Simulation summary

When TiRhZn (P-3m1) is calculated with DFT-PBEsol, the lowest Γ-point phonon frequency excluding acoustic modes (imaginary reported as negative) is 105.0 cm^-1, the ab-plane electron-phonon resistivity at 300 K is 39.55 μΩ cm, the phonon contribution to the c-axis resistivity at 300 K is 53.26 μΩ cm, the λep is 0.388 and the electronic mean free path at T = 300 K is 4.816 nm. We ran PET-OMat-S (machine-learned potential) on CrCo2Al (Fm-3m) (+2% biaxial strain in the (001) plane) and found that its lowest Γ-point phonon frequency excluding acoustic modes (imaginary reported as negative) is 212.7 cm^-1. We ran DFT-HSE06 on MgCuO2 (Cmme) (+3% axial strain along [010] at fixed cross-section) and found that its lowest Γ-point phonon frequency excluding acoustic modes (imaginary reported as negative) is -274.1 cm^-1. When Sr4Zn (I4/mmm) is calculated with DFT-r2SCAN, the lowest Γ-point phonon frequency excluding acoustic modes (imaginary reported as negative) is 40.58 cm^-1. When TaAl3 (Pm-3m) is calculated with rev-vdW-DF2, the lowest Γ-point phonon frequency excluding acoustic modes (imaginary reported as negative) is 190.2 cm^-1. We ran DFT-r2SCAN on AgGa2AsTe2 (I-4m2) and found that its lowest Γ-point phonon frequency excluding acoustic modes (imaginary reported as negative) is 31.60 cm^-1. We ran DFT-PBEsol on Sr3Al2As4 (C2/c) and found that its lowest Γ-point phonon frequency excluding acoustic modes (imaginary reported as negative) is 53.98 cm^-1. We ran HSEsol on La3Ga2 (I4/mmm) (fixed La3Cd2 cell) and found that its lowest Γ-point phonon frequency excluding acoustic modes (imaginary reported as negative) is 40.98 cm^-1.